Computed values

At the HSE06 level, the tetragonal PdTa5W4 (101) surface (P4/mmm, No. 123) (slab thickness = 12.7 Å) shows a work function φ of 3.91 eV. At the optPBE-vdW level, tetragonal Ag3Cu2 (I4/mmm, No. 139) shows a density of states within about 0.2 eV of the Fermi energy of 0.287 states/eV per atom. According to r2SCAN, the V_In^{×} defect (next to 6 Pd) in monoclinic InPd (C2/m, No. 12) (30 atoms per supercell) has a mean outward relaxation of the nearest neighbours around the defect of 0.027 angstrom and a largest host-atom relaxation distance of 0.198 angstrom. At the PBEsol level, the V_Cl^{×} defect in matlockite-type CaClF (48-atom simulation cell, with respect to the elemental phases) shows an E_f of 4.46 eV.